First-principles data

Within PET-OMat-S+D3(BJ) (machine-learned potential), rhombohedral Cl4HNa5 (R-3m) is found to have a lowest optical phonon at the zone centre (negative if imaginary) of 55.46 cm⁻¹. Within MEAM (force field), hexagonal Mn5Ni (P-62m) is found to have a lowest optical phonon at the zone centre (negative if imaginary) of 127.7 cm⁻¹. Within PET-OMAD-S (machine-learned potential), MgCdSSe (Cm) is found to have a lowest optical phonon at the zone centre (negative if imaginary) of 39.30 cm⁻¹. Within PET-OMAD-S (machine-learned potential), tetragonal Ba4Ca5Sr4 (I4/m) is found to have a lowest optical phonon at the zone centre (negative if imaginary) of 34.17 cm⁻¹. Within r²SCAN, CoCuO3 (R-3) is found to have a lowest optical phonon at the zone centre (negative if imaginary) of 171.2 cm⁻¹. Within EAM (force field), orthorhombic Co2CuPt2 (Imm2) is found to have a lowest optical phonon at the zone centre (negative if imaginary) of 71.82 cm⁻¹. tetragonal Al2Co2Ti (I4mm) was studied in GGA-PBEsol, where its lowest optical phonon at the zone centre (negative if imaginary) equals 157.7 cm⁻¹. Within PET-OMAD-S (machine-learned potential), rhombohedral As3In5NSb (R3m) is found to have a lowest optical phonon at the zone centre (negative if imaginary) of 15.55 cm⁻¹.